At the LC-ωPBE-D3(BJ)/SMD//B3LYP-D4 with no outer waters level, the binding of C2H2O2S²⁻ to [Ga(H2O)6]³⁺ in water to give [Ga(C2H2O2S)(H2O)4]⁺ and 2 H2O (ligand, in any protonation state: thioglycolate) (remark: the same calculation in ωB97M-V/SMD missed its lab check; the method's mean absolute error on like measurements is 8.8 log units) shows a log10 of the binding constant at 25 °C of 38.2.

At the r²SCAN level, an In atom (neighbours O at 2.08, 2.13, 2.13, 2.17 and 2.26 Å; nearest metal Ga at 3.02 Å; 2.52 Å from the defect) at an O vacancy (charge +1; the missing O was bonded to 3 In and 1 Ga; nearest metals In at 2.1 Å, In at 2.2 Å, In at 2.5 Å, Ga at 3.2 Å and Ga at 3.2 Å) in amorphous In-Ga oxide (In:Ga = 1:1) (remark: not checked against measurements; a learned potential made the glass; this method's Ga and In couplings were 30 to 70% too small in two measured radicals; the isotropic part lacks core polarization; this form is never the stable one in HSE06) shows an isotropic ¹¹⁵In hyperfine coupling of 310 MHz, a principal ¹¹⁵In hyperfine value (smallest in size) of 299 MHz, a principal ¹¹⁵In hyperfine value (middle in size) of 300 MHz and a principal ¹¹⁵In hyperfine value (largest in size) of 330 MHz.

According to r2SCAN molecular dynamics, the recoil ejection of NH from the surface of rearranged amorphous Si3N4 with NH2 and NH groups (entire NH fragment knocked perpendicularly away from the surface, initially held by 2 N–Si bonds with its N atom 2.12 Å lower than the highest atom, lateral cell area 1.16 nm², 0 K) (remark: not checked against measurements; a learned potential made the glass) has an outward kinetic energy left to the NH once it has escaped (estimated after a recoil of 10.53 eV) of 0.67 eV.

According to ωB97M-V//ωB97X-D3(BJ), gaseous BMe2(NEt2) (name: (diethylamino)dimethylborane) has a vertical ionization energy of 8.72 eV.